DFT results

Within evGW0+BSE, Cs2KYBr6 (Fm-3m) (+3.6% biaxial strain in the (001) plane, other dimensions held) is found to have a binding energy of the first direct exciton of 1.501 eV, a lowest optically allowed excitonic transition energy of 5.649 eV and an index of refraction n at a wavelength of 589 nm accounting for electron-hole attraction of 1.707.

monoclinic C6H5N3OS (P2_1, #4) (P = 6 GPa) was studied in HSE06+BSE, where its binding energy of the first direct exciton equals 1.865 eV and its lowest optically allowed excitonic transition energy equals 2.602 eV.

Within HSE06+BSE, CClF3 (Cmc21) (at 1.5 GPa) is found to have a binding energy of the first direct exciton of 3.896 eV, a lowest optically allowed excitonic transition energy of 7.071 eV and an index of refraction n at a wavelength of 589 nm accounting for electron-hole attraction of 1.547.

orthorhombic lithium pertechnetate (LiTcO4) (Cmcm, #63) (lattice fixed to that of LiMnO4) was studied in HSE06+BSE, where its binding energy of the first direct exciton equals 2.319 eV, its lowest optically allowed excitonic transition energy equals 3.659 eV and its threshold energy for strong absorption (10 per micrometer) equals 3.561 eV.

BeO (P42/mnm) (+2% biaxial strain in the (100) plane) was studied in HSE06+BSE, where its binding energy of the first direct exciton equals 0.673 eV, its lowest optically allowed excitonic transition energy equals 8.219 eV, its threshold energy for strong absorption (10 per micrometer) equals 8.062 eV, its R at 589 nm equals 7.548 %, its index of refraction at 589 nm equals 1.758 and its index of refraction at 193 nm equals 1.972. In experiments on unstrained BeO (hexagonal, P63mc), the refractive index is 1.72 (at 589 nm). In experiments on unstrained BeO (wurtzite, P63mc), the exciton binding energy is 175 meV.

Within HSE06+BSE, hexagonal silicon(IV) oxide (SiO2) (P6_322, #182) is found to have a binding energy of the first direct exciton of 1.382 eV, a R at 589 nm of 4.326 % and an index of refraction at 589 nm of 1.525. Measurements on SiO2 (quartz) find a refractive index of 1.544 (white light). Measurements on SiO2 (α-quartz, P3121) find an exciton binding energy of 0.6 eV (single crystal, approximate, absorption edge minus first exciton peak).

Within HSE06+BSE, monoclinic C14H10 (P2_1, #4) (P = 2 GPa) is found to have a binding energy of the first direct exciton of 0.855 eV.

double perovskite Ba2ScTaO6 (Fm-3m) was studied in HSE06+BSE, where its binding energy of the first direct exciton equals 0.479 eV and its index of refraction n at a wavelength of 589 nm accounting for electron-hole attraction equals 2.268.